{"compound": "4H-SiC(112̄0), bare", "system": "removal of one surface atom as Si(g), 1.07 nm² slab cell", "method": "r2SCAN+rVV10", "remark": "not checked against measurements; an upper bound", "removal energy at the easiest site found, with any ligands taken from the surface [eV]": 7.31}
{"compound": "initially bare Ir(111), after adsorbing 11.8 O per nm²", "system": "removal of one surface atom as Ir(g), 0.76 nm² cell", "method": "r2SCAN+rVV10", "remark": "not checked against measurements; a rebuilt layer, which a real surface needn't reach; an upper bound", "removal energy at the easiest site found, with any ligands taken from the surface [eV]": 7.96}